Calculated properties

| Formula | System | Method | Remark | H incorporation energy per atom in the vacancy, referenced to H2 gas, charge 0 when empty and +1 when filled, Fermi level at the CBM (negative is favorable) [eV] | H incorporation energy per atom in the vacancy, referenced to H2 gas, charge +2 when empty and +1 when filled, Fermi level at the CBM (negative is favorable) [eV] |
|---|---|---|---|---|---|
| an O vacancy holding one H in amorphous In-Si oxide (In:Si = 5:1) | mean over sites | HSE06 | a learned potential made the glass; not checked against measurements | -0.66 | -0.09 |